hydroxyl-terminated monoclinic HfO₂(1̄11) with 2.3 terminal and 2.3 bridged OH per nm², band of the skeletal bend at Hf bonded to five O (mixed with the Hf-O stretch of O bonded to two Hf; skeletal bend at Hf bonded to seven O; the higher in wavenumber of 2 such; one mode per cell) at the reacting site after the step O-H* + Hf(OMe)4 → O-Hf(OMe)3* + MeOH, simulation cell of 1.3 nm²
functional: r2SCAN+rVV10
remark: not checked against measurements; the product may have lower forms
out-of-plane IR intensity per cell: 32 km/mol

SiH(NMe2)3 adsorbed on Ge(100)-(2×1), with one Cl on each dimer atom, adsorbed as the whole molecule, 0.78 per square nanometre
functional: HSE06-D3//r2SCAN+rVV10
remark: not checked against measurements; the gap nearly closes, so it's sensitive to the cell and method
ΔE_ads (negative means binding): -0.52 eV

the gas-phase dissociative ionization e⁻ + SiCl3(OMe) → SiCl2(OMe)⁺ + Cl + 2 e⁻
functional: CCSD(T)//ωB97X-D3(BJ)
remark: not checked against measurements
reaction threshold energy from thermochemistry at 0 K: 12.05 eV

gaseous CH3I, 10 Pa diluted in 100 Pa N₂
functional: unimolecular rate theory on ωB97M-V//PBE0-D3(BJ)
remark: this method missed its lab check on main-group rates
log₁₀ k_uni,tot (s⁻¹), upper bound for one-step decomposition at T = 100 °C: -19.3
log₁₀ k_uni,tot (s⁻¹), upper bound for one-step decomposition at T = 200 °C: -12.9
log₁₀ k_uni,tot (s⁻¹), upper bound for one-step decomposition at T = 300 °C: -8.7
log₁₀ k_uni,tot (s⁻¹), upper bound for one-step decomposition at T = 400 °C: -5.7
minimum possible temperature for the overall single-step unimolecular decomposition rate to reach 0.01 s⁻¹: 600 °C

aqueous Ge-O scission with F⁻ as the etching species (GeCl₂(OH)-OGeH₃ cluster for GeO₂), 3 additional explicit water molecules, 1 M etchant, associative mechanism
functional: ωB97M-V/SMD//B3LYP-D4
remark: this method missed its lab check
activation free energy at 25 °C (largest rise from the reactants or any earlier minimum): 39.9 kJ mol⁻¹
log10 of the Eyring rate constant per bond (s⁻¹) at 25 °C and 1 M etchant: 5.8
log10 of the dilute-limit bimolecular TST rate constant per bond in M⁻¹ s⁻¹ at 25 °C: 7.3

Ru(0001) (clean surface), reacted COS (split into CO (on Ru) and S (on Ru)), adsorption density 0.99 nm⁻²
functional: r2SCAN on r2SCAN+rVV10 geometries
remark: other products may be lower
Φ_(surface+adsorbate): 5.32 eV

parallel bilayer of HfS2 on H-MoTe2 in AbA CaB stacking, anion positions in capital letters, lowest plane first, strained to remove the lattice mismatch
functional: HSE06 on r2SCAN+rVV10 geometries
remark: not checked against measurements
valence band edge Ev(K) relative to the vacuum above the top surface: -5.201 eV
fraction of the VBM probability density in layer 1 from the bottom: 100 %
fraction of the VBM probability density in layer 2 from the bottom: 0.00 %
vacuum-aligned CBM at M (top-side vacuum reference): -5.008 eV
CBM weight on layer 1 from the bottom: 0.00 %
CBM weight on layer 2 from the bottom: 100 %

aqueous S²⁻, singlet; ligand, in any protonation state: sulfide
functional: ωB97M-V/SMD//B3LYP-D4 with 12 explicit outer waters
average combined charge of the outer solvating waters in the intrinsic atomic orbital scheme: -0.78 e

first intermediate in the aqueous cleavage of the Si-O bond of Si(OSiH3)3-OSiH3 (a cluster model of SiO2) by HF with H3O⁺, 3 further explicit waters, etchant at 1 mol/L, its parts already together, associative path; at this point: adduct
functional: B3LYP-D4/C-PCM
interatomic distance r(Si-O) for the bond to the departing group: 1.774 Å
interatomic distance between Si and F in the new bond: 1.750 Å
angle of the new bond relative to the bond to the leaving group: 179 degrees

methylated a-SiO₂ (SiOCH model) with 2.8 Si-CH₃ and 1.4 OH per nm², reaction O-H* + Ru(acac)2(CO)2 → O-Ru(acac)(CO)2* + Hacac (Ru(acac)2(CO)2 = bis(acetylacetonato)dicarbonylruthenium), supercell area 1.45 nm², p_gas = 10 Pa
functional: transition-state theory on HSE06-D3(BJ)//r2SCAN+rVV10
remark: r2SCAN+rVV10 missed its lab check on sticking probabilities; one patch of a glass that a learned potential made; the product can fall back, so it assumes a further step that takes 1 s; the slab may have a lower form
log10(r_net / s⁻¹) per site at 150 °C, competing reactions neglected: -8.6
log10(r_net / s⁻¹) per site at 250 °C, competing reactions neglected: -6.7
log10(r_net / s⁻¹) per site at 350 °C, competing reactions neglected: -5.4
log10(r_net / s⁻¹) per site at 450 °C, competing reactions neglected: -4.4

non-crystalline Al₂O₃ with 7.2 surface OH groups per square nanometer, reaction [CH3S]* + MoCl5 → Cl* + [CH3S]MoCl4 at a full inhibitor layer of methanethiol (bound by MeSH + OH* → CH3S* + H2O; 4.5 per nm²), less one molecule per cell,, supercell area of 1.11 nm²
functional: optB88-vdW//r2SCAN+rVV10
remark: not checked against measurements; one patch of a glass that a learned potential made; the slab has a lower form
ΔE_rxn (separated reactants → adsorbed products): -1.81 eV
reaction energy from the separated reactants to the separated products: -0.86 eV

bare Ir(111), Si atom (bonded to 2 H and 2 I) of intact adsorbed SiH2I2, coverage 0.98 per nm²
functional: r2SCAN on r2SCAN+rVV10 geometries
remark: at best metastable, as a reacted form is lower
ground-state Bader charge of Si: 2.19 e
Bader charge on Si in the core-hole state, including the charge of the hole: 0.76 e
adsorbate Bader electron gain in the core-hole state (overstates charge transfer): 0.89

a-GaZnO (Ga:Zn = 5:1), O atom (neighbours Ga at 1.83 Å (which has 4 O), Ga at 1.84 Å (5 O), Zn at 1.96 Å (4 O); 2.4 Å from the defect) at interstitial H (charge 0; as H on metal; nearest metals Zn at 1.9 Å, Ga at 2.2 Å, Ga at 2.8 Å, Ga at 2.9 Å and Ga at 3.0 Å)
functional: DFT-r2SCAN
remark: a learned potential made the glass; this form is never the stable one in HSE06
isotropic hyperfine interaction constant of the ¹⁷O nucleus: -15.4 MHz
oxygen-17 principal hyperfine parameter A of smallest magnitude: -2.5 MHz
¹⁷O hyperfine principal value (intermediate in magnitude): -2.8 MHz
largest-magnitude principal value of the ¹⁷O hyperfine tensor: -41.1 MHz

the gas-phase dissociative electron attachment e⁻ + TeH(NHMe) → TeH⁻ + NHMe
functional: CCSD(T)//ωB97X-D3(BJ)
remark: not checked against measurements
reaction threshold energy from thermochemistry at 0 K: -0.10 eV

gas-phase reaction RuO4 + SiH(OSiH3)3 → RuH(O)3(OSi(OSiH3)3), second reactant: a molecular model of a hydride; surface modeled: silica
functional: ωB97M-V//ωB97X-D3(BJ)
remark: not checked against measurements
H(TS) − H(separated reactants) at 298 K on the singlet (S = 0) surface: 129.3 kJ mol⁻¹

unmodified tungsten (110), ordered monolayer of the phosphonic acid C8H19O3P (R-PO(OH)2 → RPO3* + H2, R = octyl), coverage 3.54 molecules nm⁻², 1 per surface cell
functional: BEEF-vdW on rev-vdW-DF2 geometries
remark: not checked against measurements
ΔE_rxn per molecule (vs uncoated surface + gas, negative if favourable): -3.51 eV
surface work function prior to functionalisation: 5.06 eV